{"formula": "InAl2P3", "sg": "P3m1", "case": "-3.6% biaxial strain in the (0001) plane", "xc": "GFN1-xTB (tight binding)", "strain energy E_s [meV/atom]": 27.38, "average of the two in-plane principal stresses (tension taken as positive) [GPa]": -5.530}
{"formula": "hexagonal La₂SSe₂", "sg": "P6̄m2, no. 187", "case": "-0.5% biaxial strain in the (10-10) plane", "xc": "DFT (PBEsol)", "calculated band-gap energy [eV]": 1.21}